[r2SCAN meta-GGA] interstitial hydrogen in amorphous indium gallium zinc oxide (In:Ga:Zn = 5:1:6), 162-atom sample no. 5 (remark: a learned potential made the glass; not checked against measurements; the RPA puts such levels lower in energy): transition level below conduction band (+1/-1, between each charge's most stable site, counting only the hydride at -1) = -1.00 eV
[r2SCAN meta-GGA] Mo (bcc) grain boundary (Σ3, twist, (110) plane) with Sn solute, most stable site, one solute atom per 0.84 nm²: shortest Sn-Mo distance from the solute = 2.75 Å, Bader charge of the Sn solute = -0.24 e, Voronoi volume of the Sn solute = 16.8 Å³
[r2SCAN+rVV10//PBE0-D3(BJ)] gas-phase reaction SiI3CH3 → CH3 + SiI3 (remark: not checked against measurements): reaction enthalpy at 298 K = 322.3 kJ/mol
[PBE0-D3(BJ)/SMD//B3LYP-D4 with no outer waters] complexation of aqueous TaO(OH)3(H2O)2 by C2H4O3 to form Ta(C2H2O3)(OH)3(H2O) plus 2 H2O, ligand, in any protonation state: glycolate (remark: not checked against measurements, and ωB97M-V/SMD's mean absolute error on binding constants is 8.1 log units): log10 of the equilibrium constant at 25 °C = 10.5
[HSE06 + Boltzmann transport with a constant mean free path] L12 Pd3Sn, r2SCAN structure (remark: not checked against measurements): transverse orbital magnetoresistance Δρ/ρ (averaged over three axes, with field times mean free path at 100 T nm) = 2.3 %, transverse orbital magnetoresistance Δρ/ρ (averaged over three axes, with field times mean free path at 1000 T nm) = 100 %, longitudinal orbital magnetoresistance Δρ/ρ (averaged over three axes, with field times mean free path at 100 T nm) = 2.0 %, longitudinal orbital magnetoresistance Δρ/ρ (averaged over three axes, with field times mean free path at 1000 T nm) = 63 %
[scalar-relativistic Hartree-Fock] neutral La atom interacting with a neutral Pt atom in vacuum, lowest electronic state found, head-on collision, by centre-of-mass energy (remark: not checked against measurements): distance of closest approach (at 300 eV) = 1.027 Å, distance of closest approach (at 1000 eV) = 0.776 Å, distance of closest approach (at 3000 eV) = 0.573 Å
[PBE0-D3(BJ) on r2SCAN+rVV10 geometries] amorphous SiO2, reaction Si-O + H2S → Si-SH + H-O of one molecule with one Si-O bond, at one 1.62 Å bond picked as typical, with the attacked Si bonded to 4 O, and the leaving O to 2 Si at an angle of 128° to the bond (remark: barely checked against measurements; a learned potential made the glass; probably about 0.2 eV too low, to judge by coupled cluster on molecules): transition-state energy (relative to the free gas and the empty glass) = 1.94 eV, activation barrier (from the molecule's lowest state beside the bond) = 1.45 eV
[PBE0-D3(BJ)/SMD//B3LYP-D4] Ge-Ge bond-breaking attack of OH⁻(aq) on the GeH(GeH3)2-GeH3 cluster model of germanium, 3 further explicit waters, etchant at 1 mol/L, direct path with no adduct (remark: this method missed its lab check; ωB97M-V's barriers for Ge and SiGe are far above those from measured etch rates): Gibbs energy barrier at 25 °C (largest rise from the reactants or any minimum reached first) = 113.0 kJ/mol, log10 of the Eyring rate per bond in s⁻¹ (25 °C, 1 mol/L of etchant) = -7.0
[ωB97M-V//ωB97X-D3(BJ)] gas-phase dissociation SiCl2(OSiMe3)⁺ → SiCl2 + OSiMe3⁺ (rearranged) (remark: not checked against measurements): dissociation energy at 0 K = 2.82 eV
[HSE06 on r2SCAN geometries] amorphous oxide with a metal composition of In:Ga:Zn = 1:1:4, Ga atom (bonded to 4 O at 1.79 to 1.89 Å), defect-free, quenched sample 3 (remark: such values missed their lab check; a learned potential made the glass; the sign means little, as η is near 1): quadrupole coupling C_Q of ⁷¹Ga = 11.6 MHz
[transition-state theory on CCSD(T)//PBE0-D3(BJ)] gas-phase reaction TiCl4 + SiH4 → TiHCl3 + SiH3Cl (remark: not checked against measurements): log10 of the rate per molecule in s⁻¹ under 100 Pa of the co-reactant (200 °C) = -10.2, log10 of the rate per molecule in s⁻¹ under 100 Pa of the co-reactant (300 °C) = -7.8, log10 of the rate per molecule in s⁻¹ under 100 Pa of the co-reactant (400 °C) = -6.0
[r2SCAN meta-GGA] low-density amorphous structure of InGaZnO4 at 4.75 grams per cubic centimetre, Ga atom (bonded to 4 O; 3.32 Å from the defect) at an O vacancy (charge 0; the missing O was bonded to 1 In and 2 Zn; nearest metals In at 2.0 Å, Zn at 2.2 Å, Zn at 2.6 Å, Ga at 3.1 Å and Ga at 3.3 Å) (remark: such values missed their lab check; a learned potential made the glass; includes a lasting rearrangement of the glass): quadrupole coupling C_Q of ⁷¹Ga = 18.4 MHz, field-gradient asymmetry η = 0.48
[harmonic transition-state theory on RPBE//rev-vdW-DF2] TaNF2* → TaNF* + F* on the N-terminated ε-TaN(10-11) surface: log10 of the forward rate constant in s⁻¹ (200 °C) = 6.9, log10 of the forward rate constant in s⁻¹ (300 °C) = 8.0, log10 of the forward rate constant in s⁻¹ (400 °C) = 8.7, log10 of the backward rate constant in s⁻¹ (300 °C, per site at unit coverages) = 4.9
[CCSD(T)//PBE0-D3(BJ)] gas-phase reaction BH2(tBu) → BH2 + tBu (remark: not checked against measurements): bond dissociation enthalpy at 298 K = 399.9 kJ/mol
[transition-state theory on PBE0-D3(BJ)] gas-phase reaction HfCp2Cl2 + NH3 → HfCpCl2(NH2) + CpH (remark: not checked against measurements; the barrier from the reactants' complex may be much higher): log10 of the rate per molecule in s⁻¹ under 100 Pa of the co-reactant (200 °C) = -10.5, log10 of the rate per molecule in s⁻¹ under 100 Pa of the co-reactant (300 °C) = -8.2, log10 of the rate per molecule in s⁻¹ under 100 Pa of the co-reactant (400 °C) = -6.6
[ωB97X-D3(BJ)] the product complex of the gas-phase ligand exchange InF3 + Al(C2H5)3 → In(C2H5)F2 + Al(C2H5)2F, singlet: entropy at 298 K and 1 bar relative to the separated reactants = -172.6 J/(mol K), F-Al distance (additional bond between the two reactants) = 1.82 Å, F-Al Mayer bond order (additional bond between the two reactants) = 0.64, total Hirshfeld charge on the first reactant's atoms = -0.08 e
[ωB97M-V with measured sublimation enthalpies and rev-vdW-DF2's formation energy of the solid] reaction IrH(PF3)4(g) + 5 Al(CH3)3(g) + 13 H2(g) → IrAl(s) + 4 AlF3(g) + 15 CH4(g) + 4 PH3(g) (remark: this method missed its lab check): reaction enthalpy at 298 K = -17.13 eV
[RPBE + Boltzmann transport] Sc3MgRu2 in P4/mmm (remark: the same calculation in r2SCAN missed its lab check): electron mean free path at 295 K, as ρλ over the phonon-limited resistivity (along a) = 9.46 nm, electron mean free path at 295 K, as ρλ over the phonon-limited resistivity (along c) = 10.3 nm, current-weighted electron mean free path at 295 K (along a) = 10.6 nm, current-weighted electron mean free path at 295 K (along c) = 11.3 nm
[r2SCAN on r2SCAN+rVV10 geometries] Si(100)-(2×1) with every dimer capped by one OH and one H, the OH groups aligned on one side of the row, surface O atom (bonded to Si, and to Zr of the adsorbate; level with the adsorbate-free surface's top heavy atom) beside reacted Zr(NMe2)4 (turned into C8H25N4Zr (with H from the slab, on O)), coverage 0.85 per nm² (remark: other products may be lower): Bader charge of O (ground state) = -1.50 e, Bader charge of O (with the core hole, counting its charge) = -0.89 e
[PBEsol on r2SCAN geometries] monoclinic HfO2(010) between W(110) electrodes, model's only W atom bonded to ten W and two Hf in the electrode in a stack (remark: atoms' shifts narrowly missed their lab check; one small model of the interface): initial-state W 4f binding-energy shift (relative to the mean line inside the electrode) = 0.14 eV
[transition-state theory on rev-vdW-DF2//r2SCAN+rVV10] H-precovered AlN(0001), reaction AlCl3(g) + H* → AlCl2* + HCl(g) (exchange with a surface group; the molecule's Cl atom bonds to the surface group's H atom, and the rest of the molecule stays on the surface) at a surface Al atom, H on three top atoms in four, 1.00 nm² cell (remark: not checked against measurements; a higher saddle may lie on the way; a lower path may exist; the barrier may be largely the molecule's release from another site): log10 of the rate of crossing the barrier in s⁻¹ (from the gas at 1 Torr, per free site, 1100 °C) = 1.8, log10 of the rate of crossing the barrier in s⁻¹ (from the gas at 1 Torr, per free site, 1350 °C) = 1.8, log10 of the rate of crossing the barrier in s⁻¹ (from the gas at 1 Torr, per free site, 1600 °C) = 1.9, log10 of the rate constant of crossing the barrier in s⁻¹ (from the adsorbed state, 1100 °C) = 4.2, log10 of the rate constant of crossing the barrier in s⁻¹ (from the adsorbed state, 1350 °C) = 5.7, log10 of the rate constant of crossing the barrier in s⁻¹ (from the adsorbed state, 1600 °C) = 6.8
[GGA-PBEsol] Rh (rhodium metal) in Fm-3m, No. 225, substitutional Ag on the Rh site at the 1/2⟨110⟩ 60° dislocation, Burgers vector 1/2⟨110⟩, line along ⟨110⟩, glide plane (111), one defect per 8.0 Å of line: distance from Ag to its nearest atom (at the core) = 2.64 Å, Löwdin charge of Ag (at the core) = 0.47 e, distance of its best site from the core's centre = 3.0 Å, excess Voronoi volume of its best site in the clean core = 7.3 %
[detailed balance with unit sticking on rev-vdW-DF2] ruthenium acetylacetonate complex Ru(acac)3 adsorbed on Ru(0001), acac: acetylacetonate (remark: this method missed its lab check on binding energies; an adsorbed state has a lower form, perhaps behind a barrier): log10 of the desorption rate constant in s⁻¹ (200 °C) = -11.2, log10 of the desorption rate constant in s⁻¹ (300 °C) = -5.2, log10 of the desorption rate constant in s⁻¹ (400 °C) = -1.1
[HSE06 ΔSCF on r2SCAN geometries] amorphous oxide with a metal composition of In:Ga:Zn = 2:1:1, O atom (neighbours Zn at 1.90 Å (which has 4 O), Zn at 2.01 Å (4 O), In at 2.17 Å (5 O), In at 2.25 Å (5 O); 2.56 Å from the defect) at an O vacancy holding two H (charge 0; as two H on metals; the missing O was bonded to 1 In, 1 Ga and 2 Zn; nearest metals In at 1.9 Å, Ga at 2.0 Å, Zn at 2.1 Å, Zn at 2.2 Å and Zn at 3.6 Å) (remark: not checked against measurements; a learned potential made the glass): core-level O 1s binding-energy shift (relative to its element's mean in the defect-free film) = 0.12 eV
[ωB97X-D3(BJ)] homogeneous gas reaction MoO2F2 + Si2H6 → MoO(SiH3O)(SiH3)F2 (addition route): reaction entropy at 298 K and 1 bar = -146.1 J/(mol K), zero-point contribution to the reaction enthalpy = 8.1 kJ/mol
[r2SCAN+rVV10] TaN/o-Hf0.5Zr0.5O2/TaN stack in short circuit ((001)-oriented Pca2_1 film, Ta-terminated (111) electrodes), 6 cation planes thick, ordered alloy, rock-salt TaN strained to fit the film, abrupt single-domain model, polarization counted from cubic fluorite (remark: not checked against measurements): mean out-of-plane polar cation-anion offset in the bulk = 0.29 Å
[r2SCAN + a Boltzmann size-effect model] HfNi2Si2 in I4/mmm, No. 139, (100) top surface, current in that plane and perpendicular to [010], single crystal with fully diffuse surfaces (remark: not checked against measurements; its bulk resistivity comes from a calculation that missed its lab check): square-wire resistivity at 295 K (5 nm wide) = 21.0 μΩ cm, square-wire resistivity at 295 K (10 nm wide) = 14.5 μΩ cm, square-wire resistivity at 295 K (20 nm wide) = 11.2 μΩ cm
[HSE06 hybrid DFT] interstitial O near the Si4O5N2/Si(001) interface, 5.0 Å into the amorphous Si4O5N2 from interface 2, bonded to 1 N + 1 Si at charge 0, bonded to 2 Si at charge -2 (remark: one site in one model; its depth differs with its charge; this method missed its lab check): transition level above valence band of Si (0/-2) = 0.56 eV, transition level below conduction band of Si (0/-2) = 0.57 eV, transition level above valence band of amorphous Si4O5N2 (0/-2) = 2.93 eV, transition level below conduction band of amorphous Si4O5N2 (0/-2) = 3.08 eV
[rev-vdW-DF2] reaction Sc(C2H5)Cp2* + H* → ScCp2* + C2H6* on Al/Sc-terminated Al3Sc(111) (remark: this method puts whole depositions too far uphill): reaction energy (each species adsorbed separately) = -0.58 eV
[r2SCAN+rVV10] amorphous Al2O3 surface bearing 7.2 OH groups per nm², Mo(CO)6 adsorbed on a full inhibitor layer of (dimethylamino)trimethylsilane (bound by SiMe3(NMe2) + H* → SiC3H9* + C2H7N; 2.7 per nm²), 1.11 nm² cell (remark: one patch of a glass that a learned potential made; the slab has a lower form): shortest distance from the molecule's O to the surface's H = 2.19 Å, height of the precursor's Mo above the undisturbed layer's top heavy atom = 1.5 Å, net Bader charge of the adsorbed molecule = -0.03 e
[RPBE on r2SCAN geometries] clean (100) surface of tungsten, one impact of a neutral 15 eV He atom, incident along the normal, on a line that passes 1.18 Å from W at the top and 1.79 Å from W at the top, slab at 0 K, at the moment of the greatest force on the projectile (remark: not checked against measurements; one trajectory, not a mean): potential energy (relative to the slab at rest and the projectile far away) = 6.75 eV
[ωB97M-V//PBE0-D3(BJ)] gas-phase reaction Sb(OEt)3 → Sb(OH)(OEt)2 + C2H4 (remark: not checked against measurements): activation enthalpy at 298 K (one step) = 252.6 kJ/mol, Gibbs energy of activation at 298 K and 1 bar (one step) = 254 kJ/mol, Gibbs energy of activation at 500 K and 1 bar (one step) = 254 kJ/mol, Gibbs energy of activation at 700 K and 1 bar (one step) = 254 kJ/mol